Q: What does DFT (r2SCAN) give for the ZrRu/diamond(100) interface?
A: The interface energy per unit area is 3.22 J m⁻².

Q: What does DFT (r2SCAN) give for Tm on CdS(0001)?
A: The interface energy per unit area is -4.72 J m⁻².

Q: What does DFT (r2SCAN) give for RuB2 on BP(001)?
A: The interface energy per unit area is 2.00 J m⁻².

Task: estimate the DFT (r2SCAN) result for the V3Rh/CdTe(110) interface.
Answer: interface energy per unit area 1.37 J m⁻²